DFT results

| Crystal | Space group | System | Method | Remark | Result |
|---|---|---|---|---|---|
| wurtzite AlN | - | Ti substitutional on Al (Ti_Al), ground-state configuration in each charge state | HSE06 | not checked against measurements | (+1/0) charge transition level above the VBM at -1.5% hydrostatic volume change 3.592 eV; (+1/0) charge transition level above the VBM at +1.5% hydrostatic volume change 3.509 eV; thermodynamic transition level ε(+1/0) relative to the valence band maximum under -2% biaxial strain in the (001) plane 3.841 eV; thermodynamic transition level ε(+1/0) relative to the valence band maximum under +2% biaxial strain in the (001) plane 3.252 eV; ε(+1/0) − E_VBM for the lowest-energy orientation under [100] uniaxial stress at -1% strain 3.595 eV; ε(+1/0) − E_VBM for the lowest-energy orientation under [100] uniaxial stress at +1% strain 3.486 eV |
| wurtzite GaN | - | As-vacancy pair (As_N–V_Ga), ground-state configuration in each charge state | HSE06 | not checked against measurements | (-2/-3) charge transition level above the VBM at -1.5% hydrostatic volume change 3.168 eV; (-2/-3) charge transition level above the VBM at +1.5% hydrostatic volume change 2.991 eV; thermodynamic transition level ε(-2/-3) relative to the valence band maximum under -2% biaxial strain in the (001) plane 3.297 eV; thermodynamic transition level ε(-2/-3) relative to the valence band maximum under +2% biaxial strain in the (001) plane 2.705 eV; ε(-2/-3) − E_VBM for the lowest-energy orientation under [100] uniaxial stress at -1% strain 3.101 eV; ε(-2/-3) − E_VBM for the lowest-energy orientation under [100] uniaxial stress at +1% strain 3.042 eV |
| bixbyite Sc₂O₃ | - | N substitutional on O (N_O), ground-state configuration in each charge state | HSE06 | the supercell may bias an open shell's anisotropy; not checked against measurements | (0/-1) charge transition level above the VBM at -1.5% hydrostatic volume change 2.210 eV; (0/-1) charge transition level above the VBM at +1.5% hydrostatic volume change 2.179 eV; charge transition level ε(0/-1) relative to the VBM at -2% biaxial strain in the (001) plane, most favorable defect orientation 2.212 eV; charge transition level ε(0/-1) relative to the VBM at +2% biaxial strain in the (001) plane, most favorable defect orientation 2.104 eV; ε(0/-1) − E_VBM for the lowest-energy orientation under [110] uniaxial stress at -1% strain 2.192 eV; ε(0/-1) − E_VBM for the lowest-energy orientation under [110] uniaxial stress at +1% strain 2.180 eV |
| wurtzite ZnO | P6₃mc, #186 | Mn substitutional on Zn (Mn_Zn), ground-state configuration in each charge state | HSE06 | not checked against measurements | (+1/0) charge transition level above the VBM at -1.5% hydrostatic volume change 1.113 eV; (+1/0) charge transition level above the VBM at +1.5% hydrostatic volume change 1.093 eV; thermodynamic transition level ε(+1/0) relative to the valence band maximum under -2% biaxial strain in the (001) plane 1.090 eV; thermodynamic transition level ε(+1/0) relative to the valence band maximum under +2% biaxial strain in the (001) plane 1.195 eV; ε(+1/0) − E_VBM for the lowest-energy orientation under [100] uniaxial stress at -1% strain 1.092 eV; ε(+1/0) − E_VBM for the lowest-energy orientation under [100] uniaxial stress at +1% strain 1.117 eV |
| diamond cubic Si | - | In-C pair (In_Si–Cᵢ), ground-state configuration in each charge state | HSE06 | - | (0/-1) charge transition level above the VBM at -1.5% hydrostatic volume change 0.628 eV; (0/-1) charge transition level above the VBM at +1.5% hydrostatic volume change 0.649 eV; charge transition level ε(0/-1) relative to the VBM at -2% biaxial strain in the (001) plane, most favorable defect orientation 0.476 eV; charge transition level ε(0/-1) relative to the VBM at +2% biaxial strain in the (001) plane, most favorable defect orientation 0.458 eV; ε(0/-1) − E_VBM for the lowest-energy orientation under [110] uniaxial stress at -1% strain 0.556 eV; ε(0/-1) − E_VBM for the lowest-energy orientation under [110] uniaxial stress at +1% strain 0.595 eV |
| ZnGaInO₄ | P2/m, #10 | Al-Li pair (Al_Zn–Li_Zn), cation-ordered supercell, global-minimum configuration found per charge state | HSE06 | the supercell may bias an open shell's anisotropy; not checked against measurements | (+1/0) charge transition level above the VBM at -1.5% hydrostatic volume change 0.203 eV; (+1/0) charge transition level above the VBM at +1.5% hydrostatic volume change 0.339 eV; thermodynamic transition level ε(+1/0) relative to the valence band maximum under -2% biaxial strain in the (001) plane 0.422 eV; thermodynamic transition level ε(+1/0) relative to the valence band maximum under +2% biaxial strain in the (001) plane 0.124 eV; thermodynamic transition level ε(+1/0) relative to the valence band maximum, uniaxial stress along [100] giving -1% strain 0.280 eV; thermodynamic transition level ε(+1/0) relative to the valence band maximum, uniaxial stress along [100] giving +1% strain 0.266 eV |
| α-Al₂O₃ | R-3c, #167 | H-H pair (Hᵢ–Hᵢ), ground-state configuration in each charge state | HSE06 | not checked against measurements | (+2/0) charge transition level above the VBM at -1.5% hydrostatic volume change 4.072 eV; (+2/0) charge transition level above the VBM at +1.5% hydrostatic volume change 4.158 eV; thermodynamic transition level ε(+2/0) relative to the valence band maximum under -2% biaxial strain in the (001) plane 4.075 eV; thermodynamic transition level ε(+2/0) relative to the valence band maximum under +2% biaxial strain in the (001) plane 3.943 eV; ε(+2/0) − E_VBM for the lowest-energy orientation under [100] uniaxial stress at -1% strain 4.107 eV; ε(+2/0) − E_VBM for the lowest-energy orientation under [100] uniaxial stress at +1% strain 4.089 eV |
| monoclinic HfO2 | P21/c | Ti on Hf's site next to interstitial F, in its lowest form at each charge | HSE06 | the pair may not be bound; the supercell may bias an open shell's anisotropy; not checked against measurements | (-2/-3) charge transition level above the VBM at -1.5% hydrostatic volume change 5.536 eV; (-2/-3) charge transition level above the VBM at +1.5% hydrostatic volume change 5.333 eV; thermodynamic transition level ε(-2/-3) relative to the valence band maximum under -2% biaxial strain in the (001) plane 5.595 eV; thermodynamic transition level ε(-2/-3) relative to the valence band maximum, uniaxial stress along [100] giving -1% strain 5.502 eV; thermodynamic transition level ε(-2/-3) relative to the valence band maximum, uniaxial stress along [100] giving +1% strain 5.348 eV |
| Si2N2O | Cmc21 | B on Si's site next to interstitial H, in its lowest form at each charge | HSE06 | the supercell may bias an open shell's anisotropy; not checked against measurements | (+1/0) charge transition level above the VBM at -1.5% hydrostatic volume change 0.240 eV; thermodynamic transition level ε(+1/0) relative to the valence band maximum under -2% biaxial strain in the (001) plane 0.636 eV; thermodynamic transition level ε(+1/0) relative to the valence band maximum, uniaxial stress along [100] giving -1% strain 0.278 eV |
| zinc-blende GaAs | F-43m | interstitial W, in its lowest form at each charge | HSE06 | - | (+2/+1) charge transition level above the VBM at -1.5% hydrostatic volume change 0.446 eV; (+2/+1) charge transition level above the VBM at +1.5% hydrostatic volume change 0.495 eV; charge transition level ε(+2/+1) relative to the VBM at -2% biaxial strain in the (001) plane, most favorable defect orientation 0.366 eV; charge transition level ε(+2/+1) relative to the VBM at +2% biaxial strain in the (001) plane, most favorable defect orientation 0.389 eV; ε(+2/+1) − E_VBM for the lowest-energy orientation under [110] uniaxial stress at -1% strain 0.403 eV; ε(+2/+1) − E_VBM for the lowest-energy orientation under [110] uniaxial stress at +1% strain 0.442 eV |
| c-BAs | - | vacancy-H pair (V_B–Hᵢ), ground-state configuration in each charge state | HSE06 | not checked against measurements | (0/-1) charge transition level above the VBM at -1.5% hydrostatic volume change 0.625 eV; (0/-1) charge transition level above the VBM at +1.5% hydrostatic volume change 0.674 eV; charge transition level ε(0/-1) relative to the VBM at -2% biaxial strain in the (001) plane, most favorable defect orientation 0.388 eV; ε(0/-1) − E_VBM for the lowest-energy orientation under [110] uniaxial stress at -1% strain 0.532 eV; ε(0/-1) − E_VBM for the lowest-energy orientation under [110] uniaxial stress at +1% strain 0.622 eV |
| zircon (ZrSiO₄) | - | F-H pair (F_O–Hᵢ), ground-state configuration in each charge state | HSE06 | the pair may not be bound; not checked against measurements | (+2/0) charge transition level above the VBM at -1.5% hydrostatic volume change 3.944 eV; (+2/0) charge transition level above the VBM at +1.5% hydrostatic volume change 3.986 eV; thermodynamic transition level ε(+2/0) relative to the valence band maximum under -2% biaxial strain in the (001) plane 3.895 eV; thermodynamic transition level ε(+2/0) relative to the valence band maximum under +2% biaxial strain in the (001) plane 4.019 eV; ε(+2/0) − E_VBM for the lowest-energy orientation under [100] uniaxial stress at -1% strain 3.988 eV; ε(+2/0) − E_VBM for the lowest-energy orientation under [100] uniaxial stress at +1% strain 4.020 eV |
| 4H-SiC | P6₃mc, #186 | Rh substitutional on Si (Rh_Si), ground-state configuration in each charge state | HSE06 | not checked against measurements | (+1/0) charge transition level above the VBM at -1.5% hydrostatic volume change 1.588 eV; (+1/0) charge transition level above the VBM at +1.5% hydrostatic volume change 1.547 eV; thermodynamic transition level ε(+1/0) relative to the valence band maximum under -2% biaxial strain in the (001) plane 1.400 eV; thermodynamic transition level ε(+1/0) relative to the valence band maximum under +2% biaxial strain in the (001) plane 1.550 eV; ε(+1/0) − E_VBM for the lowest-energy orientation under [100] uniaxial stress at -1% strain 1.483 eV; ε(+1/0) − E_VBM for the lowest-energy orientation under [100] uniaxial stress at +1% strain 1.546 eV |
| cubic diamond (C) | - | substitutional Co (Co_C), ground-state configuration in each charge state | HSE06 | - | (+1/0) charge transition level above the VBM at -1.5% hydrostatic volume change 1.904 eV; (+1/0) charge transition level above the VBM at +1.5% hydrostatic volume change 1.855 eV; charge transition level ε(+1/0) relative to the VBM at -2% biaxial strain in the (001) plane, most favorable defect orientation 1.645 eV; charge transition level ε(+1/0) relative to the VBM at +2% biaxial strain in the (001) plane, most favorable defect orientation 1.447 eV; ε(+1/0) − E_VBM for the lowest-energy orientation under [110] uniaxial stress at -1% strain 1.794 eV; ε(+1/0) − E_VBM for the lowest-energy orientation under [110] uniaxial stress at +1% strain 1.697 eV |
| rock-salt MgO | - | H-H pair (Hᵢ–Hᵢ), ground-state configuration in each charge state | HSE06 | the pair may not be bound; not checked against measurements | (0/-2) charge transition level above the VBM at -1.5% hydrostatic volume change 6.143 eV; (0/-2) charge transition level above the VBM at +1.5% hydrostatic volume change 5.979 eV; charge transition level ε(0/-2) relative to the VBM at +2% biaxial strain in the (001) plane, most favorable defect orientation 5.815 eV; ε(0/-2) − E_VBM for the lowest-energy orientation under [110] uniaxial stress at -1% strain 6.061 eV; ε(0/-2) − E_VBM for the lowest-energy orientation under [110] uniaxial stress at +1% strain 5.975 eV |
| bixbyite In2O3 | Ia-3 | vanadium (V, which isn't a vacancy) on In's site, in its lowest form at each charge | HSE06 | the supercell may bias an open shell's anisotropy; not checked against measurements | (+1/0) charge transition level above the VBM at -1.5% hydrostatic volume change 2.346 eV; (+1/0) charge transition level above the VBM at +1.5% hydrostatic volume change 2.290 eV; charge transition level ε(+1/0) relative to the VBM at -2% biaxial strain in the (001) plane, most favorable defect orientation 2.338 eV; charge transition level ε(+1/0) relative to the VBM at +2% biaxial strain in the (001) plane, most favorable defect orientation 2.287 eV; ε(+1/0) − E_VBM for the lowest-energy orientation under [110] uniaxial stress at -1% strain 2.325 eV; ε(+1/0) − E_VBM for the lowest-energy orientation under [110] uniaxial stress at +1% strain 2.325 eV |
| α-quartz SiO₂ | P3₂21, #154 | Ga substitutional on Si (Ga_Si), ground-state configuration in each charge state | HSE06 | the supercell may bias an open shell's anisotropy; not checked against measurements | (+1/0) charge transition level above the VBM at -1.5% hydrostatic volume change 0.177 eV; (+1/0) charge transition level above the VBM at +1.5% hydrostatic volume change 0.163 eV; thermodynamic transition level ε(+1/0) relative to the valence band maximum under -2% biaxial strain in the (001) plane 0.187 eV; thermodynamic transition level ε(+1/0) relative to the valence band maximum under +2% biaxial strain in the (001) plane 0.169 eV; ε(+1/0) − E_VBM for the lowest-energy orientation under [100] uniaxial stress at -1% strain 0.169 eV; ε(+1/0) − E_VBM for the lowest-energy orientation under [100] uniaxial stress at +1% strain 0.161 eV |
| ZrHfO₄ | Pc, #7 | vacancy-H pair (V_O–Hᵢ), chemically ordered alloy, most stable configuration at every charge state | HSE06 | the supercell may bias an open shell's anisotropy; its two charges lie on unlike sites or axes; not checked against measurements | (-1/-2) charge transition level above the VBM at -1.5% hydrostatic volume change 5.230 eV; (-1/-2) charge transition level above the VBM at +1.5% hydrostatic volume change 5.169 eV; thermodynamic transition level ε(-1/-2) relative to the valence band maximum under -2% biaxial strain in the (001) plane 4.960 eV; thermodynamic transition level ε(-1/-2) relative to the valence band maximum, uniaxial stress along [100] giving -1% strain 5.154 eV; thermodynamic transition level ε(-1/-2) relative to the valence band maximum, uniaxial stress along [100] giving +1% strain 5.246 eV |
| A-type La₂O₃ | - | Sb substitutional on La (Sb_La), ground-state configuration in each charge state | HSE06 | not checked against measurements | (0/-2) charge transition level above the VBM at -1.5% hydrostatic volume change 4.148 eV; (0/-2) charge transition level above the VBM at +1.5% hydrostatic volume change 3.925 eV; thermodynamic transition level ε(0/-2) relative to the valence band maximum under -2% biaxial strain in the (001) plane 4.258 eV; thermodynamic transition level ε(0/-2) relative to the valence band maximum under +2% biaxial strain in the (001) plane 3.677 eV; ε(0/-2) − E_VBM for the lowest-energy orientation under [100] uniaxial stress at -1% strain 4.010 eV; ε(0/-2) − E_VBM for the lowest-energy orientation under [100] uniaxial stress at +1% strain 3.967 eV |
| rutile GeO₂ | P4₂/mnm, #136 | Zn substitutional on Ge (Zn_Ge), ground-state configuration in each charge state | HSE06 | the supercell may bias an open shell's anisotropy; not checked against measurements | (-1/-2) charge transition level above the VBM at -1.5% hydrostatic volume change 1.083 eV; (-1/-2) charge transition level above the VBM at +1.5% hydrostatic volume change 0.968 eV; thermodynamic transition level ε(-1/-2) relative to the valence band maximum under -2% biaxial strain in the (001) plane 1.067 eV; thermodynamic transition level ε(-1/-2) relative to the valence band maximum under +2% biaxial strain in the (001) plane 0.999 eV; thermodynamic transition level ε(-1/-2) relative to the valence band maximum, uniaxial stress along [100] giving -1% strain 1.037 eV; thermodynamic transition level ε(-1/-2) relative to the valence band maximum, uniaxial stress along [100] giving +1% strain 1.026 eV |
| B3 AlAs | - | O substitutional on As (O_As), ground-state configuration in each charge state | HSE06 | a charge isn't stable at this strain; not checked against measurements | (+1/0) charge transition level above the VBM at -1.5% hydrostatic volume change 1.395 eV; charge transition level ε(+1/0) relative to the VBM at -2% biaxial strain in the (001) plane, most favorable defect orientation 1.277 eV; charge transition level ε(+1/0) relative to the VBM at +2% biaxial strain in the (001) plane, most favorable defect orientation 1.304 eV; ε(+1/0) − E_VBM for the lowest-energy orientation under [110] uniaxial stress at -1% strain 1.345 eV; ε(+1/0) − E_VBM for the lowest-energy orientation under [110] uniaxial stress at +1% strain 1.386 eV |
| beta-Ga₂O₃ | C2/m, #12 | Na substitutional on Ga (Na_Ga), ground-state configuration in each charge state | HSE06 | the supercell may bias an open shell's anisotropy; not checked against measurements | (-1/-2) charge transition level above the VBM at -1.5% hydrostatic volume change 1.425 eV; (-1/-2) charge transition level above the VBM at +1.5% hydrostatic volume change 1.422 eV; thermodynamic transition level ε(-1/-2) relative to the valence band maximum under +2% biaxial strain in the (001) plane 1.324 eV; thermodynamic transition level ε(-1/-2) relative to the valence band maximum, uniaxial stress along [100] giving +1% strain 1.427 eV |
| rhombohedral perovskite AlLaO₃ | - | N substitutional on O (N_O), ground-state configuration in each charge state | HSE06 | rough, as the host's stress is far from linear; the supercell may bias an open shell's anisotropy; not checked against measurements | (+3/0) charge transition level above the VBM at -1.5% hydrostatic volume change 1.239 eV; (+3/0) charge transition level above the VBM at +1.5% hydrostatic volume change 1.380 eV; thermodynamic transition level ε(+3/0) relative to the valence band maximum under +2% biaxial strain in the (001) plane 1.403 eV; ε(+3/0) − E_VBM for the lowest-energy orientation under [100] uniaxial stress at -1% strain 1.215 eV; ε(+3/0) − E_VBM for the lowest-energy orientation under [100] uniaxial stress at +1% strain 1.294 eV |
| cubic Y₂O₃ | Ia-3, #206 | F-F pair (F_O–F_O), ground-state configuration in each charge state | HSE06 | the pair may not be bound; its two charges lie on unlike sites or axes; not checked against measurements | (+2/0) charge transition level above the VBM at -1.5% hydrostatic volume change 4.726 eV; (+2/0) charge transition level above the VBM at +1.5% hydrostatic volume change 4.690 eV; charge transition level ε(+2/0) relative to the VBM at -2% biaxial strain in the (001) plane, most favorable defect orientation 4.710 eV; charge transition level ε(+2/0) relative to the VBM at +2% biaxial strain in the (001) plane, most favorable defect orientation 4.638 eV; ε(+2/0) − E_VBM for the lowest-energy orientation under [110] uniaxial stress at -1% strain 4.707 eV; ε(+2/0) − E_VBM for the lowest-energy orientation under [110] uniaxial stress at +1% strain 4.694 eV |